{"compound": "Cs2SnBrCl3I2", "space_group": "Fmm2", "system": "biaxially strained by +1% in the (100) plane", "method": "HSE", "computed band gap [eV]": 1.89}
{"compound": "wolframite-type InNbO4", "system": "+4.5% shear, axes [100] and [010]", "method": "PET-MAD-S 1.6 (machine-learned potential)", "lowest optical phonon frequency at Γ (imaginary shown as negative) [cm⁻¹]": 113.3}
{"compound": "gamma-Nb4N3", "space_group": "I4/mmm", "method": "optB88-vdW", "cell volume per atom [Å³/atom]": 12.2}
{"compound": "BaSbAs", "space_group": "P3m1", "method": "HSE", "computed band gap [eV]": 0.00}
{"compound": "Ga5PAs2Sb2", "space_group": "Imm2", "method": "HSE12s", "cell volume per atom [Å³/atom]": 24.6}
{"compound": "YScAg2", "space_group": "P4/mmm", "system": "fixed YScCu2 cell", "method": "r²SCAN", "ρλ figure of merit for basal-plane transport [10⁻¹⁶ Ω m²]": 10.24, "ρλ figure of merit for c-axis transport [10⁻¹⁶ Ω m²]": 12.88}
{"compound": "Al4N3P", "space_group": "P3m1", "system": "under 12 GPa pressure", "method": "MACE-MPA-0 (machine-learned potential)", "lowest optical phonon frequency at Γ (imaginary shown as negative) [cm⁻¹]": 86.44}
{"compound": "H2AlI5", "space_group": "P1", "method": "SG4", "CBM effective mass [mₑ]": 1.48}
{"compound": "CuTlTe2", "space_group": "I-42d", "method": "DFT-LDA", "lowest optical phonon frequency at Γ (imaginary shown as negative) [cm⁻¹]": 38.38}
{"compound": "HfTa2Zr3N6", "space_group": "P-6m2", "system": "fixed HfTa2Nb3N6 cell", "method": "GGA-PBEsol", "electronic DOS in a window of about ±0.4 eV centered on the Fermi energy [states/eV per atom]": 0.341}
{"compound": "Ga3AlPAs3", "space_group": "Pmm2", "system": "biaxially strained by +0.5% in the (001) plane", "method": "SevenNet-0 (machine-learned potential)", "cell volume per atom [Å³/atom]": 23.0}
{"compound": "InSbSe4", "space_group": "C2/m", "method": "PET-OMAD-S (machine-learned potential)", "K0 [GPa]": 52}
{"compound": "ZnCd2Se3", "space_group": "P3m1", "system": "-3% uniaxial strain along [0001]", "method": "r²SCAN", "remark": "without LO-TO splitting", "maximum zone-center phonon frequency (no LO-TO splitting) [cm⁻¹]": 236}
{"compound": "Li2Ca2AsP", "space_group": "P-4m2", "method": "MN15-L", "computed band gap [eV]": 1.83}
{"compound": "TiTaPtAl5", "space_group": "P4/mmm", "method": "GGA-PBEsol", "lowest optical phonon frequency at Γ (imaginary shown as negative) [cm⁻¹]": 70.48, "basal-plane ρe-ph at 300 K [μΩ·cm]": 78.03, "ρph(300 K) along c [μΩ·cm]": 120.3, "e-ph coupling constant": 0.902, "mean free path le of conduction electrons at 300 K [nm]": 2.651}
{"compound": "Pt5Mg", "space_group": "P4/mmm", "method": "HSE", "electronic DOS in a window of about ±0.2 eV centered on the Fermi energy [states/eV per atom]": 0.815, "C11 [GPa]": 344.9, "C12 [GPa]": 103.0, "C13 [GPa]": 201.7, "C33 [GPa]": 269.5, "C44 [GPa]": 83.51}
{"compound": "CH2As4", "space_group": "Pm", "method": "rVV10", "formation energy [eV atom⁻¹]": 0.33}
{"compound": "CoCuGa2", "space_group": "I-4m2", "method": "PET-OMat-S (machine-learned potential)", "formation energy [eV atom⁻¹]": -0.12}
{"compound": "In6N3PAs2", "space_group": "P31m", "method": "OFR2", "remark": "doubtful: it includes the strain energy of another functional's geometry", "formation energy [eV atom⁻¹]": -0.02}
{"compound": "RuIr5", "space_group": "Cmmm", "system": "biaxially strained by +2% in the (001) plane", "method": "SevenNet-l3i5 (machine-learned potential)", "cell volume per atom [Å³/atom]": 14.6}
{"compound": "BaHfP2O8", "space_group": "P-3m1", "method": "MACE-MPA-0 (machine-learned potential)", "formation energy [eV atom⁻¹]": -3.06}
{"compound": "La4Pd3PtBi4", "space_group": "P-43m", "method": "r²SCAN", "lowest optical phonon frequency at Γ (imaginary shown as negative) [cm⁻¹]": 60.19}
{"compound": "HfWRuC", "space_group": "P-6m2", "system": "fixed TiWRuC cell", "method": "GGA-PBEsol", "electronic DOS in a window of about ±0.2 eV centered on the Fermi energy [states/eV per atom]": 0.445}
{"compound": "ZrGeO4", "space_group": "I4_1/amd", "system": "biaxially strained by +0.5% in the (001) plane", "method": "optPBE-vdW", "computed band gap [eV]": 4.11}